Simulation summary

formula	symmetry	case	method	result
AgGaO2	Pna21	-1% biaxial strain in the (100) plane	r2SCAN	distance from Ga to its farthest first-shell neighbor 1.853 Å; lattice strain perpendicular to the (100) planes 1.776 %
PdGa₂F₈	No. 12	at 1 GPa	r2SCAN+rVV10	distance from Ga to its farthest first-shell neighbor 2.001 Å; ΔV/V -1.691 %